GGA-PBEsol gives a sheet of InS (in the unit cell of InSe) (remark: without LO-TO splitting) a maximum zone-center phonon frequency (no LO-TO splitting) of 266 1/cm.
LDA gives Al2AsN (space group P-4m2) a V/N of 15.3 Å^3/atom.
SevenNet-0 (machine-learned potential) gives PbSnOBr2 (space group #71) a formation energy from the elements of -1.07 eV per atom.
HSE06+D3(BJ)-ATM gives Y6InAlN8 (space group #12) (ε = +1.5% along [100], all other strain components zero) a calculated minimum direct energy gap of 1.767 eV.
LDA gives YGaN2 (space group P3m1) a V/N of 14.2 Å^3/atom.
GGA-PBE predicts that AuCuAl2O4 (space group #187) has a V/N of 10.9 Å^3/atom.
GGA-PBE gives RbLuSe2 (space group #166) ([11-20]–[1-100] shear strain: +2.25%) a lowest zone-center optical phonon frequency (negative if imaginary) of 61.77 1/cm.
RPBE predicts that SiIn (space group P63mc) has a DOS within ~0.2 eV of E_F of 0.531 states/eV per atom and an average band velocity magnitude at E_F of 6.869 10⁵ m/s.